transition-state theory with Eckart tunneling on PBE0-D3(BJ)//ωB97X-D3(BJ) gives the reaction of Ta(CH$_3$O)$_5$ with HI to form Ta(CH$_3$O)$_4$I and CH$_3$OH in the gas phase (remark: the same calculation in ωB97M-V missed its lab check on rates; a lower saddle may exist; overstated, as the saddle lies below the reactants) a decadic logarithm of the reaction rate constant in cm³ per molecule per second at 100 °C in the high-pressure limit of -11.2, a decadic logarithm of the reaction rate constant in cm³ per molecule per second at 200 °C in the high-pressure limit of -11.8, a decadic logarithm of the reaction rate constant in cm³ per molecule per second at 300 °C in the high-pressure limit of -12.2 and a decadic logarithm of the reaction rate constant in cm³ per molecule per second at 400 °C in the high-pressure limit of -12.5.
transition-state theory with Eckart tunneling on PW6B95-D3(BJ)//ωB97X-D3(BJ) predicts that the gas-phase ligand exchange TaBr5 + BCl3 → TaBr4Cl + BBrCl2 (remark: not checked against measurements) has a decadic logarithm of the reaction rate constant in cm³ per molecule per second at 100 °C in the high-pressure limit of -16.3, a decadic logarithm of the reaction rate constant in cm³ per molecule per second at 200 °C in the high-pressure limit of -16.0, a decadic logarithm of the reaction rate constant in cm³ per molecule per second at 300 °C in the high-pressure limit of -15.8 and a decadic logarithm of the reaction rate constant in cm³ per molecule per second at 400 °C in the high-pressure limit of -15.7.
transition-state theory with Eckart tunneling on r2SCAN-D4//ωB97X-D3(BJ) gives the gas-phase protolysis RuCl4 + CH3CH(CH3)OH → Ru(CH3CH(CH3)O)Cl3 + HCl (remark: the same calculation in ωB97M-V missed its lab check on rates; a ground state's spin is unsure) a decadic logarithm of the reaction rate constant in cm³ per molecule per second at 100 °C in the high-pressure limit of -14.5, a decadic logarithm of the reaction rate constant in cm³ per molecule per second at 200 °C in the high-pressure limit of -14.6, a decadic logarithm of the reaction rate constant in cm³ per molecule per second at 300 °C in the high-pressure limit of -14.6 and a decadic logarithm of the reaction rate constant in cm³ per molecule per second at 400 °C in the high-pressure limit of -14.6.
transition-state theory with Eckart tunneling on PBE0-D3(BJ)//ωB97X-D3(BJ) predicts that the gas-phase protolysis NiCp(NO) + CH3OH → Ni(CH3O)(NO) + CpH (remark: the same calculation in ωB97M-V missed its lab check on rates; spin-contaminated) has a decadic logarithm of the reaction rate constant in cm³ per molecule per second at 100 °C in the high-pressure limit of -27.0, a decadic logarithm of the reaction rate constant in cm³ per molecule per second at 200 °C in the high-pressure limit of -24.0, a decadic logarithm of the reaction rate constant in cm³ per molecule per second at 300 °C in the high-pressure limit of -22.1 and a decadic logarithm of the reaction rate constant in cm³ per molecule per second at 400 °C in the high-pressure limit of -20.7.
transition-state theory with Eckart tunneling on ωB97M-V//ωB97X-D3(BJ) gives the gas-phase protolysis MoCp2Cl2 + HCOOH → Mo(HCOO)CpCl2 + CpH (remark: this method missed its lab check on rates; needs a change of spin, so may be far slower; another path, which needs no crossing of spins, may set the rate) a common logarithm of the limiting high-pressure second-order rate constant in cm³/(molecule·s) at 100 °C via the triplet pathway of -30.9, a common logarithm of the limiting high-pressure second-order rate constant in cm³/(molecule·s) at 200 °C via the triplet pathway of -27.6, a common logarithm of the limiting high-pressure second-order rate constant in cm³/(molecule·s) at 300 °C via the triplet pathway of -25.3 and a common logarithm of the limiting high-pressure second-order rate constant in cm³/(molecule·s) at 400 °C via the triplet pathway of -23.6.
transition-state theory with Eckart tunneling on PW6B95-D3(BJ)//ωB97X-D3(BJ) gives the reaction of AlH(CH$_3$)(OH) with H$_2$O to form AlH(OH)$_2$ and CH$_4$ in the gas phase (remark: the same calculation in ωB97M-V missed its lab check on rates; overstated, as the saddle lies below the reactants) a decadic logarithm of the reaction rate constant in cm³ per molecule per second at 100 °C in the high-pressure limit of -13.1, a decadic logarithm of the reaction rate constant in cm³ per molecule per second at 200 °C in the high-pressure limit of -13.1, a decadic logarithm of the reaction rate constant in cm³ per molecule per second at 300 °C in the high-pressure limit of -13.1 and a decadic logarithm of the reaction rate constant in cm³ per molecule per second at 400 °C in the high-pressure limit of -13.0.
transition-state theory with Eckart tunneling on r2SCAN-D4//ωB97X-D3(BJ) predicts that the gas-phase protolysis Mo(CH3O)2F4 + CH3OH → Mo(CH3O)3F3 + HF (remark: the same calculation in ωB97M-V missed its lab check on rates) has a decadic logarithm of the reaction rate constant in cm³ per molecule per second at 100 °C in the high-pressure limit of -19.7, a decadic logarithm of the reaction rate constant in cm³ per molecule per second at 200 °C in the high-pressure limit of -18.7, a decadic logarithm of the reaction rate constant in cm³ per molecule per second at 300 °C in the high-pressure limit of -18.1 and a decadic logarithm of the reaction rate constant in cm³ per molecule per second at 400 °C in the high-pressure limit of -17.6.
transition-state theory with Eckart tunneling on r2SCAN-D4//ωB97X-D3(BJ) gives the gas-phase abstraction WH2Cp2 + CF3 → WHCp2 + CHF3 (remark: not checked against measurements; overstated, as the saddle lies below the reactants; strong spin-orbit coupling is left out) a decadic logarithm of the reaction rate constant in cm³ per molecule per second at 100 °C in the high-pressure limit of -12.3, a decadic logarithm of the reaction rate constant in cm³ per molecule per second at 200 °C in the high-pressure limit of -12.8, a decadic logarithm of the reaction rate constant in cm³ per molecule per second at 300 °C in the high-pressure limit of -13.1 and a decadic logarithm of the reaction rate constant in cm³ per molecule per second at 400 °C in the high-pressure limit of -13.3.
transition-state theory with Eckart tunneling on PBE0-D3(BJ)//ωB97X-D3(BJ) gives the gas-phase abstraction Mo(PhMe)2 + OH → Mo(cyclo[C(CH2)CHCHCHCHCH])(PhMe) + H2O (remark: not checked against measurements; in ωB97M-V at 300 °C it's limited by collisions, so only an upper bound; overstated, as the saddle lies below the reactants) a decadic logarithm of the reaction rate constant in cm³ per molecule per second at 100 °C in the high-pressure limit of -9.3, a decadic logarithm of the reaction rate constant in cm³ per molecule per second at 200 °C in the high-pressure limit of -9.2, a decadic logarithm of the reaction rate constant in cm³ per molecule per second at 300 °C in the high-pressure limit of -9.2 and a decadic logarithm of the reaction rate constant in cm³ per molecule per second at 400 °C in the high-pressure limit of -9.1.
transition-state theory with Eckart tunneling on CCSD(T)//ωB97X-D3(BJ) gives the gas-phase protolysis B(CH3)3 + CH3C(O)OH → B(CH3)2(OC(CH3)(O)) + CH4 (remark: the same calculation in ωB97M-V missed its lab check on rates) a decadic logarithm of the reaction rate constant in cm³ per molecule per second at 100 °C in the high-pressure limit of -20.1, a decadic logarithm of the reaction rate constant in cm³ per molecule per second at 200 °C in the high-pressure limit of -19.2, a decadic logarithm of the reaction rate constant in cm³ per molecule per second at 300 °C in the high-pressure limit of -18.5 and a decadic logarithm of the reaction rate constant in cm³ per molecule per second at 400 °C in the high-pressure limit of -18.0.
transition-state theory with Eckart tunneling on ωB97M-V//ωB97X-D3(BJ) gives the gas-phase protolysis TiHCpCl2 + H2 → TiH2CpCl + HCl (remark: this method missed its lab check on rates) a decadic logarithm of the reaction rate constant in cm³ per molecule per second at 100 °C in the high-pressure limit of -34.5, a decadic logarithm of the reaction rate constant in cm³ per molecule per second at 200 °C in the high-pressure limit of -29.6, a decadic logarithm of the reaction rate constant in cm³ per molecule per second at 300 °C in the high-pressure limit of -26.4 and a decadic logarithm of the reaction rate constant in cm³ per molecule per second at 400 °C in the high-pressure limit of -24.2.
transition-state theory with Eckart tunneling on PW6B95-D3(BJ)//ωB97X-D3(BJ) gives the gas-phase protolysis Pt(CH3)2(CO)2 + HBr → Pt(CH3)Br(CO)2 + CH4 (remark: the same calculation in ωB97M-V missed its lab check on rates) a decadic logarithm of the reaction rate constant in cm³ per molecule per second at 100 °C in the high-pressure limit of -22.8, a decadic logarithm of the reaction rate constant in cm³ per molecule per second at 200 °C in the high-pressure limit of -20.9, a decadic logarithm of the reaction rate constant in cm³ per molecule per second at 300 °C in the high-pressure limit of -19.6 and a decadic logarithm of the reaction rate constant in cm³ per molecule per second at 400 °C in the high-pressure limit of -18.6.
transition-state theory with Eckart tunneling on ωB97M-V//ωB97X-D3(BJ) gives the exchange reaction Pt(CH$_2$CHCH$_2$)$_2$(g) + GeH$_4$(g) → PtH(CH$_2$CHCH$_2$)(g) + GeH$_3$CH$_2$CHCH$_2$(g) (remark: not checked against measurements) a decadic logarithm of the reaction rate constant in cm³ per molecule per second at 100 °C in the high-pressure limit of -24.9, a decadic logarithm of the reaction rate constant in cm³ per molecule per second at 200 °C in the high-pressure limit of -22.4, a decadic logarithm of the reaction rate constant in cm³ per molecule per second at 300 °C in the high-pressure limit of -20.8 and a decadic logarithm of the reaction rate constant in cm³ per molecule per second at 400 °C in the high-pressure limit of -19.7.
transition-state theory with Eckart tunneling on PBE0-D3(BJ)//ωB97X-D3(BJ) gives the gas-phase ligand exchange MoHCp(CO)3 + AlCl3 → MoCpCl(CO)3 + AlHCl2 (remark: not checked against measurements) a decadic logarithm of the reaction rate constant in cm³ per molecule per second at 100 °C in the high-pressure limit of -25.5, a decadic logarithm of the reaction rate constant in cm³ per molecule per second at 200 °C in the high-pressure limit of -23.0, a decadic logarithm of the reaction rate constant in cm³ per molecule per second at 300 °C in the high-pressure limit of -21.5 and a decadic logarithm of the reaction rate constant in cm³ per molecule per second at 400 °C in the high-pressure limit of -20.5.
transition-state theory with Eckart tunneling on ωB97M-V//ωB97X-D3(BJ) gives the gas-phase abstraction MoO2(acac)2 + CH3 → MoO2(CH3C(O)CHC(CH2)O)(acac) + CH4 (acac: acetylacetonate) (remark: not checked against measurements) a decadic logarithm of the reaction rate constant in cm³ per molecule per second at 100 °C in the high-pressure limit of -18.0, a decadic logarithm of the reaction rate constant in cm³ per molecule per second at 200 °C in the high-pressure limit of -17.2, a decadic logarithm of the reaction rate constant in cm³ per molecule per second at 300 °C in the high-pressure limit of -16.5 and a decadic logarithm of the reaction rate constant in cm³ per molecule per second at 400 °C in the high-pressure limit of -16.1.
transition-state theory with Eckart tunneling on PBE0-D3(BJ)//ωB97X-D3(BJ) predicts that the gas-phase protolysis Pt(CH3)(cod)(OH) + H2O → Pt(cod)(OH)2 + CH4 (cod: 1,5-cyclooctadiene) (remark: the same calculation in ωB97M-V missed its lab check on rates) has a decadic logarithm of the reaction rate constant in cm³ per molecule per second at 100 °C in the high-pressure limit of -35.7, a decadic logarithm of the reaction rate constant in cm³ per molecule per second at 200 °C in the high-pressure limit of -31.3, a decadic logarithm of the reaction rate constant in cm³ per molecule per second at 300 °C in the high-pressure limit of -28.3 and a decadic logarithm of the reaction rate constant in cm³ per molecule per second at 400 °C in the high-pressure limit of -26.1.
transition-state theory with Eckart tunneling on r2SCAN-D4//ωB97X-D3(BJ) gives the gas-phase abstraction Co(EtCp)2 + CH3 → Co(cyclo[C(CHCH3)CHCHCHCH])(EtCp) + CH4 (remark: not checked against measurements) a decadic logarithm of the reaction rate constant in cm³ per molecule per second at 100 °C in the high-pressure limit of -14.1, a decadic logarithm of the reaction rate constant in cm³ per molecule per second at 200 °C in the high-pressure limit of -13.9, a decadic logarithm of the reaction rate constant in cm³ per molecule per second at 300 °C in the high-pressure limit of -13.7 and a decadic logarithm of the reaction rate constant in cm³ per molecule per second at 400 °C in the high-pressure limit of -13.6.
transition-state theory with Eckart tunneling on r2SCAN-D4//ωB97X-D3(BJ) predicts that the exchange reaction GeH$_4$(g) + BCl$_3$(g) → GeH$_3$Cl(g) + BHCl$_2$(g) (remark: not checked against measurements) has a decadic logarithm of the reaction rate constant in cm³ per molecule per second at 100 °C in the high-pressure limit of -27.4, a decadic logarithm of the reaction rate constant in cm³ per molecule per second at 200 °C in the high-pressure limit of -24.3, a decadic logarithm of the reaction rate constant in cm³ per molecule per second at 300 °C in the high-pressure limit of -22.2 and a decadic logarithm of the reaction rate constant in cm³ per molecule per second at 400 °C in the high-pressure limit of -20.7.
transition-state theory with Eckart tunneling on PW6B95-D3(BJ)//ωB97X-D3(BJ) predicts that the gas-phase abstraction WH2Cp2 + F → WHCp2 + HF (remark: not checked against measurements; in ωB97M-V at 300 °C it's limited by collisions, so only an upper bound; overstated, as the saddle lies below the reactants; strong spin-orbit coupling is left out) has a decadic logarithm of the reaction rate constant in cm³ per molecule per second at 100 °C in the high-pressure limit of -9.3, a decadic logarithm of the reaction rate constant in cm³ per molecule per second at 200 °C in the high-pressure limit of -9.2, a decadic logarithm of the reaction rate constant in cm³ per molecule per second at 300 °C in the high-pressure limit of -9.2 and a decadic logarithm of the reaction rate constant in cm³ per molecule per second at 400 °C in the high-pressure limit of -9.2.
transition-state theory with Eckart tunneling on PBE0-D3(BJ)//ωB97X-D3(BJ) predicts that the gas-phase abstraction Ta(N(CH$_3$)$_2$)5 + H → Ta(CH$_3$NCH$_2$)(N(CH$_3$)$_2$)4 + H$_2$ (remark: not checked against measurements) has a decadic logarithm of the reaction rate constant in cm³ per molecule per second at 100 °C in the high-pressure limit of -10.4, a decadic logarithm of the reaction rate constant in cm³ per molecule per second at 200 °C in the high-pressure limit of -10.4, a decadic logarithm of the reaction rate constant in cm³ per molecule per second at 300 °C in the high-pressure limit of -10.3 and a decadic logarithm of the reaction rate constant in cm³ per molecule per second at 400 °C in the high-pressure limit of -10.3.
transition-state theory with Eckart tunneling on PW6B95-D3(BJ)//ωB97X-D3(BJ) predicts that the exchange reaction SiHF$_3$(g) + SiH$_4$(g) → SiH$_2$F$_2$(g) + SiH$_3$F(g) (remark: not checked against measurements) has a decadic logarithm of the reaction rate constant in cm³ per molecule per second at 100 °C in the high-pressure limit of -36.5, a decadic logarithm of the reaction rate constant in cm³ per molecule per second at 200 °C in the high-pressure limit of -31.4, a decadic logarithm of the reaction rate constant in cm³ per molecule per second at 300 °C in the high-pressure limit of -28.1 and a decadic logarithm of the reaction rate constant in cm³ per molecule per second at 400 °C in the high-pressure limit of -25.8.
transition-state theory with Eckart tunneling on r2SCAN-D4//ωB97X-D3(BJ) predicts that the gas-phase ligand exchange Hf(N(CH3)2)3Cp + SiH2Cl2 → Hf(N(CH3)2)2CpCl + SiH2ClN(CH3)2 (remark: not checked against measurements; overstated, as the saddle lies below the reactants) has a decadic logarithm of the reaction rate constant in cm³ per molecule per second at 100 °C in the high-pressure limit of -19.7, a decadic logarithm of the reaction rate constant in cm³ per molecule per second at 200 °C in the high-pressure limit of -19.2, a decadic logarithm of the reaction rate constant in cm³ per molecule per second at 300 °C in the high-pressure limit of -18.9 and a decadic logarithm of the reaction rate constant in cm³ per molecule per second at 400 °C in the high-pressure limit of -18.6.
transition-state theory with Eckart tunneling on PBE0-D3(BJ)//ωB97X-D3(BJ) gives the gas-phase ligand exchange W((CH3)3CN)2(N(CH3)2)2 + SiH2Cl2 → W((CH3)3CN)2(N(CH3)2)Cl + SiH2ClN(CH3)2 (remark: not checked against measurements; overstated, as the saddle lies below the reactants) a decadic logarithm of the reaction rate constant in cm³ per molecule per second at 100 °C in the high-pressure limit of -18.9, a decadic logarithm of the reaction rate constant in cm³ per molecule per second at 200 °C in the high-pressure limit of -18.6, a decadic logarithm of the reaction rate constant in cm³ per molecule per second at 300 °C in the high-pressure limit of -18.3 and a decadic logarithm of the reaction rate constant in cm³ per molecule per second at 400 °C in the high-pressure limit of -18.1.
transition-state theory with Eckart tunneling on PBE0-D3(BJ)//ωB97X-D3(BJ) gives the gas-phase protolysis Ta(CH3)3Cl2 + N2H4 → Ta(NH2NH)(CH3)3Cl + HCl (remark: the same calculation in ωB97M-V missed its lab check on rates; one step's saddle wasn't found in DFT) a decadic logarithm of the reaction rate constant in cm³ per molecule per second at 100 °C in the high-pressure limit of -13.8, a decadic logarithm of the reaction rate constant in cm³ per molecule per second at 200 °C in the high-pressure limit of -13.8, a decadic logarithm of the reaction rate constant in cm³ per molecule per second at 300 °C in the high-pressure limit of -13.9 and a decadic logarithm of the reaction rate constant in cm³ per molecule per second at 400 °C in the high-pressure limit of -13.9.